According to DFT-r2SCAN, Rh$_3$RuFe$_4$ (space group Im$\bar{3}$m, no. 229) has a ΔE vs. competing phases of 14 meV atom⁻¹.

At the DFT-r2SCAN level, ThHgF$_6$ (space group P2$_1$/m, no. 11) shows a ΔE vs. competing phases of 0 meV atom⁻¹.

At the r2SCAN+rVV10 level, Re$_2$Hg$_3$O$_8$ (space group P$\bar{1}$, no. 2) shows a ΔE vs. competing phases of 23 meV atom⁻¹ and a cohesive energy of the solid of 4.45 eV per atom.

At the DFT-r2SCAN level, V$_2$NaHO$_2$ (space group P$\bar{3}$m1, no. 164) shows a ΔE vs. competing phases of 15 meV atom⁻¹ and an electronic density of states at the Fermi level N(E$_F$) of 0.15 per eV per atom.

According to DFT-r2SCAN, AuMn$_3$N (space group Pm$\bar{3}$m, no. 221) has a ΔE vs. competing phases of -39 meV atom⁻¹ and an electronic density of states at the Fermi level N(E$_F$) of 0.27 per eV per atom.

According to r2SCAN+U+rVV10, NiLiO$_2$ (space group I4$_1$/amd, no. 141) has a ΔE vs. competing phases of 11 meV atom⁻¹.

According to DFT-PBE, Ru$_3$VTa$_2$ (space group P2/m, no. 10) has a ΔE vs. competing phases of 18 meV atom⁻¹.

At the r2SCAN+rVV10 level, AuBiBr$_6$ (space group C2/c, no. 15) shows a ΔE vs. competing phases of -11 meV atom⁻¹.

According to DFT-r2SCAN, Ta$_2$BaO$_6$ (space group P$\bar{3}$1m, no. 162) has a ΔE vs. competing phases of 16 meV atom⁻¹.

At the r2SCANh level, CaCuSc(CN2)3 (space group P63) shows a ΔE vs. competing phases of 88 meV atom⁻¹.

According to r2SCAN+rVV10, Bi$_4$Zn$_3$MgBa$_2$ (space group C222, no. 21) has a ΔE vs. competing phases of 54 meV atom⁻¹.

At the DFT-r2SCAN level, TaKO$_3$ (space group Ima2, no. 46) shows a ΔE vs. competing phases of 80 meV atom⁻¹.

At the DFT-PBE level, Mn$_6$K$_5$Sb$_4$As$_2$ (space group I4/mmm, no. 139) shows a ΔE vs. competing phases of 71 meV atom⁻¹ and an electronic density of states at the Fermi level N(E$_F$) of 0.16 per eV per atom.

At the r2SCAN+U level, VCrBr$_4$ (space group C2/c, no. 15) shows a ΔE vs. competing phases of 9 meV atom⁻¹.

According to r2SCAN+rVV10, TlMg2Br6 (space group P-1) has a ΔE vs. competing phases of 62 meV atom⁻¹.

According to r2SCAN+rVV10, Mo$_3$KS$_3$ (space group P6$_3$/m, no. 176) has a ΔE vs. competing phases of -80 meV atom⁻¹.

According to DFT-r2SCAN, Mn$_2$TiGe$_2$ (space group I4/mmm, no. 139) has a ΔE vs. competing phases of 191 meV atom⁻¹.

According to r2SCAN+rVV10, FeMn$_2$Cl$_7$ (space group P1, no. 1) has a ΔE vs. competing phases of 20 meV atom⁻¹.

At the DFT-r2SCAN level, Cs3CuBr2F3 (space group P-1) shows a ΔE vs. competing phases of 38 meV atom⁻¹.

At the r2SCAN+D4 level, S$_2$O$_2$Cl$_6$ (space group C2/m, no. 12) shows a ΔE vs. competing phases of 17 meV atom⁻¹.

According to DFT-r2SCAN, Mn$_2$BeN$_2$ (space group I4/mmm, no. 139) has a ΔE vs. competing phases of 240 meV atom⁻¹.

At the r2SCAN+U level, Co$_2$KF$_6$ (space group F$\bar{4}$3m, no. 216) shows a ΔE vs. competing phases of 29 meV atom⁻¹.

According to DFT-r2SCAN, CuLiGe (space group Cmcm, no. 63) has a ΔE vs. competing phases of 20 meV atom⁻¹ and an electronic density of states at the Fermi level N(E$_F$) of 0.24 per eV per atom.

According to r2SCAN+U, FeMnO$_3$ (space group C2, no. 5) has a ΔE vs. competing phases of 41 meV atom⁻¹.